Simulation summary

Within DFT (r2SCAN), Pb4SnS4Te (space group I4mm) (+1% uniaxial strain along [100]) is found to have a hole mass (harmonic mean over directions) of 0.329 m_e, an energy relative to the unstrained cell of 0.475 meV/atom and a uniaxial stress, positive in tension of 0.530 GPa.

TiV3In2C2 (space group P3m1) was studied in SevenNet-0 (machine-learned potential), where its shear modulus (Hill average) equals 47.61 GPa, its Young's modulus (Hill average) equals 128.5 GPa, its elastic constant C11 equals 203.6 GPa, its elastic constant C12 equals 111.8 GPa, its elastic constant C13 equals 107.0 GPa and its elastic constant C33 equals 221.1 GPa.

Ta4Ni (space group I4/m) was studied in DFT (r2SCAN), where its density of states within about 0.2 eV of the Fermi level equals 1.038 states/eV per atom.

As2SO2 (space group C2) was studied in GLLB-SC, where its hole mass (harmonic mean over directions) equals 1.200 m_e.

KLaSn2O6 (space group P4/mmm) (-1.2% uniaxial strain along [100]) was studied in DFT-PBEsol, where its mean electron mass equals 0.21 electron masses.

Fe2AlGe (space group Fmm2) (spins alternating (001) planes) was studied in DFT (r2SCAN), where its density of states within about 0.4 eV of the Fermi level equals 0.770 states/eV per atom and its largest spin moment on one atom equals 0.225 μB.

Within DFT (r2SCAN), FeIr3 (space group Pm-3m) (-1.6% uniaxial strain along [001]) is found to have a net moment of 0.00 μB per atom.

Within rMS-RPBEl, V2RhS4Se2 (space group P3m1) is found to have a density of states within about 0.2 eV of the Fermi level of 0.395 states/eV per atom, a spin polarisation near the Fermi level of -41.60 % and a largest spin moment on one atom of 0.965 μB.